Simulation summary

crystal; case; method; remark; Bader charge on the reacting Pt atom in the transition state [e]; Bader charge on the reacting Hf atom in the transition state [e]; Bader charge on the reacting N atom in the transition state [e]
bare Pt(111) slab; "reaction Hf(NMe2)4 → Hf(NMe2)3* + NMe2* (Hf(NMe2)4 = tetrakis(dimethylamido)hafnium) at a full inhibitor layer of aniline (bound by aniline → aniline*; 1.8 per nm²), slab cell with a surface area of 1.67 nm²"; r2SCAN+rVV10; "an unconfirmed saddle; the inhibitors move aside, over an unknown barrier"; 0.15; 2.40; -1.03